Simulation summary

Zr2N2S (P63/mmc), (10-12) surface, ending in Zr over N, from the bulk band edges by HSE06 -> E_vac − E_CBM 2.3 eV
CaSr₂SbN (100) (No. 123), half a plane of SrCaN termination above SrSb, from the bulk band edges by r2SCAN+rVV10 -> E_vac − E_CBM 1.7 eV
VCu₃TeS₃ (101̄1) (No. 160), half a plane of Cu termination above Te, from the bulk band edges by r2SCAN -> E_vac − E_CBM 3.4 eV
ilmenite-type ZnSiO3 (R-3), (11-23) surface, ending in Zn over 2 O, from the bulk band edges by HSE06 -> E_vac − E_CBM 1.8 eV
V₄MnCoO₁₂ (011̄) (No. 1), 2 O termination above MnV₂O₂, from the bulk band edges by r2SCAN+U -> E_vac − E_CBM 5.7 eV
Ag2CdGeTe2Se2 (C2), (20-1) surface, ending in Ag over Se, from the bulk band edges by HSE06 -> E_vac − E_CBM 5.1 eV
Y4GeO8 (Pnma), (100) surface, ending in 2 O over Y and Ge, from the bulk band edges by HSE06 -> E_vac − E_CBM 1.6 eV
AuYCaTe₃ (001) (No. 11), 2 Te termination above Y, from the bulk band edges by HSE06 -> E_vac − E_CBM 4.2 eV